DFT results

| Formula | Space group | Case | Method | Result |
|---|---|---|---|---|
| hexagonal BaAgP(101̄2) deposited on tetragonal CdSnAs₂(110) | - | - | r2SCAN+rVV10 with HSE06 band edges | valence band offset E_v(BaAgP) − E_v(CdSnAs₂) 0.110 eV; conduction band offset E_c(BaAgP) − E_c(CdSnAs₂) 0.653 eV |
| Fe₈Co₂Ga | C2/m, monoclinic | (111̄) surface | r2SCAN | WF 3.86 eV |
| MgBr₂/GaGeTe vdW heterojunction | - | - | r2SCAN+rVV10 with HSE06 band edges | conduction band offset E_c(MgBr₂) − E_c(GaGeTe) 1.54 eV |
| MgGeAs2 | I-42d | (110) surface | r2SCAN+rVV10 | specific surface energy 0.79 J/m^2 |